Calculated properties

## reaction Ru(Me-amd)2* → Ru(Me-amd)* + Me-amd* on Ru(10-15), Me-amd: N,N'-dimethylacetamidinate
rev-vdW-DF2 results
remark: this method missed its lab check; the barrier may be too low, as DFT didn't follow the whole path; the barrier may be far too high, as the path may not begin at the reactant's lowest pose
activation barrier from the adsorbed reactant: 0.30 eV